First-principles data

formula & symmetry & system & method & remark & result \\
\hline
gas-phase reaction BiMe3 + HF → BiMe2F + CH4 & - & - & ωB97M(2)//PBE0-D3(BJ) & not checked against measurements & reaction enthalpy at 298 K -80.8 kJ mol⁻¹ \\
gaseous C5F12⁻ & - & doublet, much stretched, anion of: perfluoropentane & ωB97X-D3(BJ) & - & min. signed Hirshfeld charge on one F atom -0.46 e; Hirshfeld charge of the most positive fluorine atom -0.07 e; min. signed Hirshfeld charge on one C atom -0.07 e; Hirshfeld charge of the most positive carbon atom 0.18 e; lowest Hirshfeld atomic spin density among the F atoms 0.00; highest Hirshfeld-partitioned spin population at a single F center 0.29 \\
perovskite-phase SrTiO$_{3}$ with Al occupying 1 of the Ti sites and F occupying 1 of the O sites in 8 formula units & - & lowest-energy configuration found, zero stress, space group P1 & r2SCAN+rVV10 & not checked against measurements; its symmetry isn't settled & calculated band-gap energy 2.2 eV \\
quartz (silica) & P3$_{2}$21, #154 & Hg$_\text{Si}$ center, net magnetization 1 μB (q = -1), 0 μB (q = -2), metastable geometry for q = -2 & r²SCAN & - & mass-weighted lattice relaxation ΔQ between the -1 and -2 charge states 1.92 amu^½ Å; maximum displacement of any atom between the q = -1 and q = -2 geometries 0.16 Å \\
dual cation-doped m-ZrO$_{2}$ (P21/c) with Al on 6.25% and Si on 3.12% of cation sites and charge-compensating vacancies on 1.56% of O sites & - & no applied stress, one SQS realization with cell contents Zr$_{29}$Al$_{2}$SiO$_{63}$ & r²SCAN & not checked against measurements & smallest pseudocubic lattice constant 5.135 Å; intermediate pseudocubic lattice parameter 5.143 Å; largest pseudocubic lattice parameter 5.368 Å \\
wurtzite GaN with Be on 8.33% of the cation sites and O on 8.33% of the anion sites & - & stress-free, one quasi-random Ga44Be4N44O4 cell & LDA & not checked against measurements & longitudinal sound velocity v$_{33}$^D 8.16 km/s \\
the gas-phase reaction Zn(C2H5)I → Zn(C2H5) + I & - & - & r2SCAN-D4//PBE0-D3(BJ) & not checked against measurements & reaction enthalpy at 298 K 326.1 kJ mol⁻¹ \\
clean C54-type TiSi$_{2}$(001) in comparison with amorphous HfO$_{2}$ at a surface OH concentration of 6.7 per nm² & - & initial uptake of tetrakis(dimethylamido)hafnium after the inhibitor 3-hexyne (100 Pa; a full layer wherever it stays), p$_{precursor}$ = 10 Pa & transition-state theory on rev-vdW-DF2//r2SCAN+rVV10 (no better than guessing on published processes) & this method missed its lab check on sticking probabilities; first steps on ideal surfaces, not a film's selectivity; one patch of a glass that a learned potential made; the slab has a lower form; this approach missed its lab check on selectivity; uptake on TiSi2(001) is rough & decimal log of the ratio of uptake rates on TiSi$_{2}$(001) and on HfO$_{2}$ at 150 °C -24.6; decimal log of the ratio of uptake rates on TiSi$_{2}$(001) and on HfO$_{2}$ at 250 °C -22.0; decimal log of the ratio of uptake rates on TiSi$_{2}$(001) and on HfO$_{2}$ at 350 °C -20.1 \\
zinc-blende GaP & F-43m & O on P's site next to Zn on Ga's site, net spin 1 μB at charge -1 and 0 μB at charge -2 & r2SCAN + one-dimensional multiphonon theory with HSE06 coupling & one charge is never the lowest (negative U); the pair isn't bound at some charges; one vibration describes it poorly; depends on where the coupling is taken; such values missed their lab check badly, and real capture can be far faster & electron capture cross section by direct multiphonon emission at 300 K for the defect in charge state -1 8.7e-17 cm² \\
interstitial Cr inside the layer in free-standing monolayer 2H-WSe2 & - & - & rev-vdW-DF2 & the same atoms are lower as another defect; such values missed their lab check & (0/1-) acceptor level above the valence band 1.59 eV; (0/1-) acceptor level below the conduction band 0.01 eV; (0/-1) charge transition level relative to the vacuum level -3.73 eV \\
gaseous SF5Cl⁻ & - & doublet, anion of: chloropentafluorosulfur & ωB97X-D3(BJ) & - & min. S-F distance (centre to ligand) 1.604 Å; center-to-ligand d$_{max}$(S–F) 1.666 Å; sulfur–chlorine distance 2.529 Å; minimum bond angle θ(Cl–S–F) 93 °; largest angle subtended at S by Cl and F 180 °; θ$_{min}$(F–S–F) 87 ° \\
gaseous ZrS & - & name: zirconium monosulfide & PBE0-D3(BJ)//ωB97X-D3(BJ) & not checked against measurements; a ground state's spin is unsure; not a one-electron transition, so may not be a spectrum's first strong band & vertical ionization potential 6.83 eV \\
reaction H$_{2}$O* + I* → HI* + OH* on the Mo(321) surface & - & - & r2SCAN+rVV10//rev-vdW-DF2 & not checked against measurements & ΔE$_{r}$ (each adsorbed species calculated separately) 0.84 eV \\
pseudomorphic double layer of copper on the (0001) surface of ruthenium & - & - & r2SCAN+rVV10 & the added element's arrangement is assumed & workfunction 4.5 eV \\
polar orthorhombic (space group No. 29) Hf$_{0.5}$Zr$_{0.5}$O$_{2}$ co-substituted with Y (12.5% of cation sites) and Ce (6.25% of cation sites) plus compensating O-site vacancies (3.12% of O sites) & - & no applied stress, one SQS realization with cell contents Hf$_{13}$Zr$_{13}$Y$_{4}$Ce$_{2}$O$_{62}$ & r2SCAN+rVV10 & the polar phase is strongly distorted; a more distorted form of the stress-free polar phase is lower & Y effective coordination number 7.0; average bond length of Y 2.304 Å; Hf effective coordination number 6.6; average bond length of Hf 2.134 Å; Zr effective coordination number 6.4; average bond length of Zr 2.137 Å \\
loss of one CH$_{3}$C(CH$_{2}$)CH$_{3}$ ligand from Ta(CH$_{3}$C(CH$_{2}$)CH$_{3}$)Br$_{4}$* to form TaBr$_{4}$* and CH$_{3}$C(CH$_{2}$)CH$_{3}$* on aluminum-terminated Al$_{3}$Ta(110) & - & - & harmonic transition-state theory on optB88-vdW//rev-vdW-DF2 & the same calculation in rev-vdW-DF2 missed its lab check on barriers & base-10 logarithm of the forward reaction rate constant in s⁻¹ at 200 °C 8.4; base-10 logarithm of the forward reaction rate constant in s⁻¹ at 300 °C 9.2; base-10 logarithm of the forward reaction rate constant in s⁻¹ at 400 °C 9.8; log10 of the reverse rate constant in s⁻¹ at 300 °C, per site at unit coverages -0.6 \\